Zr$_{11}$C$_{8}$ in P2/m, #10 / r2SCAN meta-GGA / ΔH$_{f}$: -0.8 eV atom⁻¹
Li2CdSiSe4 in I-42m / r2SCAN meta-GGA / ΔH$_{f}$: -1.0 eV atom⁻¹
Hf$_{3}$N$_{4}$ in Fd-3m, #227 / r2SCANh / ΔH$_{f}$: -1.9 eV atom⁻¹
Sc$_{13}$Zr$_{2}$N$_{16}$ in I4/mmm, #139 / r2SCAN meta-GGA / ΔH$_{f}$: -2.0 eV atom⁻¹
ZrRhSi in Pnma, #62 / r2SCAN meta-GGA / ΔH$_{f}$: -1.2 eV atom⁻¹
Cs$_{2}$Ba$_{4}$Sc$_{20}$Hf$_{2}$Ge$_{6}$N$_{17}$ in I4/mmm, #139 / r2SCAN meta-GGA / ΔH$_{f}$: -1.6 eV atom⁻¹
Hf$_{3}$C$_{2}$P$_{2}$ in P-3m1, #164 / r2SCAN meta-GGA / ΔH$_{f}$: -0.9 eV atom⁻¹
Co$_{5}$Ni$_{2}$Pt$_{5}$ in P4/mmm, #123 / r2SCAN meta-GGA / ΔH$_{f}$: -0.1 eV atom⁻¹
Hg$_{2}$In$_{8}$SnSe$_{3}$S$_{13}$ in R3m, #160 / r2SCAN+rVV10 / ΔH$_{f}$: -0.7 eV atom⁻¹
LiAg$_{5}$Br$_{6}$ in P3m1, #156 / r2SCAN+D4 / ΔH$_{f}$: -0.6 eV atom⁻¹
Ni$_{26}$Zn$_{8}$N$_{9}$ in Amm2, #38 / r2SCAN meta-GGA / ΔH$_{f}$: -0.1 eV atom⁻¹
V$_{13}$S$_{24}$ in C2/m, #12 / r2SCAN meta-GGA / ΔH$_{f}$: -1.1 eV atom⁻¹
RbCu$_{16}$Hg$_{7}$Ge$_{7}$PS$_{32}$ in P-42m, #111 / r2SCANh / ΔH$_{f}$: -0.4 eV atom⁻¹
double perovskite Eu$_{2}$HoTaO$_{6}$ / r2SCAN meta-GGA / ΔH$_{f}$: -3.5 eV atom⁻¹
CsBaAu$_{3}$ in Pmmn, #59 / r2SCAN meta-GGA / ΔH$_{f}$: -0.6 eV atom⁻¹
Li$_{3}$PaSe$_{4}$ in P2/c, #13 / r2SCAN meta-GGA / ΔH$_{f}$: -1.5 eV atom⁻¹